At the WC level, MgZnC2N4 in R-3m shows a computed bandgap energy of 2.70 eV.